Calculated properties

| formula | symmetry | system | functional | remark | result |
|---|---|---|---|---|---|
| FeIn12 | Im-3 | - | SevenNet-l3i5 (machine-learned potential) | - | formation energy per atom 0.11 eV/atom |
| ScSbSe3 | - | sheet | DFT-PBEsol | doubtful | ionization energy 6.19 eV |
| In5NAs3Sb | R3m | - | PET-OMat-S (machine-learned potential) | - | volume per atom 28.0 A^3/atom |
| Sc2CrCo3 | R-3m | - | DFT-r2SCAN | - | density 6.589 g/cm³; mean distance to the closest neighbouring atom 2.458 Å; lattice parameter along the a axis 5.020 Å; unit cell dimension c 11.04 Å; Cr-site bond length averaged over the 6 nearest neighbours 2.342 Å |